## cotunnite-type MnF2 in Pnma
r2SCAN+U results
mean combined spin moment of each Mn atom and the polarization it induces: 5 Bohr magnetons

## C9H3FMn2O6 in C2/c
r2SCAN+rVV10 results
mean combined spin moment of each Mn atom and the polarization it induces: 5 Bohr magnetons

## AgPdGaF6 in P42nm
DFT-r2SCAN results
mean combined spin moment of each Pd atom and the polarization it induces: 2 Bohr magnetons

## V2WPd in Cmmm
DFT-r2SCAN results
remark: With all its spins parallel, the crystal lies 7.4 meV per spin above this order in r2SCAN, which is far less than in the model. So its spins don't follow the model, and none of these values can be relied on
mean combined spin moment of each V atom and the polarization it induces: 1.03 Bohr magnetons

## TlBeCrTe3 in P21/m
r2SCAN+rVV10 results
mean combined spin moment of each Cr atom and the polarization it induces: 3 Bohr magnetons

## BaNbV2O8 in P-3m1
DFT-r2SCAN results
mean combined spin moment of each Nb atom and the polarization it induces: 0.47 Bohr magnetons
mean combined spin moment of each V atom and the polarization it induces: 0.26 Bohr magnetons

## double perovskite Sr2MnUO6
r2SCAN+U results
mean combined spin moment of each Mn atom and the polarization it induces: 5 Bohr magnetons

## Zr3Ti2Rh3 in Immm
DFT-r2SCAN results
mean combined spin moment of each Ti atom and the polarization it induces: 0.59 Bohr magnetons